* melt-quenched amorphous Si$_{21}$B$_{11}$Mg$_{4.8}$O$_{63.2}$: r2SCAN+rVV10 (remark: a learned potential made the glass) mass per unit volume 2.184 g/cm^3, Young's modulus E 53.1 GPa, cation coordination number (mean) 3.78, mean nearest-neighbour bond distance 1.625 Å, E$_{form}$ -2.82 eV/atom
* melt-quenched amorphous Hf$_{17.4}$La$_{11.1}$Y$_{5.6}$Ba$_3$O$_{62.9}$: r2SCAN (remark: a learned potential made the glass) static relative permittivity ε$_r$ 20.0
* melt-quenched amorphous Al$_{23.9}$Si$_{13.4}$O$_{62.7}$: r2SCAN with HSE06's shift (remark: a learned potential made the glass) computed Tauc bandgap E$_g$ 6.11 eV, refractive index at a wavelength of 633 nm 1.609
* amorphous Si75H25 at 1.947 g/cm³: r2SCAN+rVV10 (remark: a learned potential made the glass) Young's modulus E 70.4 GPa, mean coordination number (MCN) 3.99, mean nearest-neighbour bond distance 2.355 Å, E$_{form}$ 0.204 eV/atom, hydrostatic stress (compression positive) 0.026 GPa
* amorphous La61Al29Ba10 oxynitride with 31% N: r2SCAN with HSE06's shift (remark: a learned potential made the glass) computed Tauc bandgap E$_g$ 3.35 eV, refractive index at a wavelength of 633 nm 2.185
* melt-quenched amorphous Hf$_{20}$Ti$_{13.3}$O$_{66.7}$: r2SCAN (remark: a learned potential made the glass) static relative permittivity ε$_r$ 20.8
* amorphous Si29Ga8Se63: r2SCAN with HSE06's shift (remark: a learned potential made the glass; this method failed a lab check: Tauc gap, between like materials) computed Tauc bandgap E$_g$ 2.53 eV
* amorphous Si83Al17 oxide: r2SCAN (remark: a learned potential made the glass) E$_{form}$ -2.934 eV/atom
* a-FeWB (atomic ratio Fe:W:B = 64:8:28): r2SCAN (remark: a learned potential made the glass) mass per unit volume 8.594 g/cm^3, mean coordination number (MCN) 11.9, mean nearest-neighbour bond distance 2.441 Å, E$_{form}$ 0.0331 eV/atom
* amorphous Si81La19 oxide: r2SCAN (remark: a learned potential made the glass) static relative permittivity ε$_r$ 6.96
* amorphous Hf40Zr40Ba20 oxide: r2SCAN with HSE06's shift (remark: a learned potential made the glass) computed Tauc bandgap E$_g$ 5.33 eV, refractive index at a wavelength of 633 nm 2.033
* melt-quenched amorphous Sn$_{18.5}$In$_{13.5}$Si$_{3.6}$O$_{64.4}$: r2SCAN+rVV10 (remark: a learned potential made the glass) mass per unit volume 6.299 g/cm^3, Young's modulus E 113 GPa, cation coordination number (mean) 5.66, mean nearest-neighbour bond distance 2.072 Å, E$_{form}$ -1.89 eV/atom
* amorphous La53Al29Sr18 oxide: r2SCAN+rVV10 (remark: a learned potential made the glass) mass per unit volume 5.222 g/cm^3, Young's modulus E 77.9 GPa, cation coordination number (mean) 5.79, mean nearest-neighbour bond distance 2.354 Å, E$_{form}$ -3.47 eV/atom
* melt-quenched amorphous GeAsTeS (atomic ratio Ge:As:Te:S = 6:31:56:7): r2SCAN+rVV10 (remark: a learned potential made the glass) mass per unit volume 5.165 g/cm^3, Young's modulus E 18.8 GPa, mean coordination number (MCN) 2.48, mean nearest-neighbour bond distance 2.620 Å, E$_{form}$ 0.0798 eV/atom
* amorphous Al70Si25Zr5 oxide: r2SCAN+rVV10 (remark: a learned potential made the glass) mass per unit volume 3.018 g/cm^3, Young's modulus E 126 GPa, cation coordination number (mean) 4.47, mean nearest-neighbour bond distance 1.791 Å, E$_{form}$ -3.15 eV/atom
* a-CoSiB (atomic ratio Co:Si:B = 72:18:10): r2SCAN (remark: a learned potential made the glass) mass per unit volume 7.776 g/cm^3, mean coordination number (MCN) 12.2, mean nearest-neighbour bond distance 2.451 Å, E$_{form}$ -0.0732 eV/atom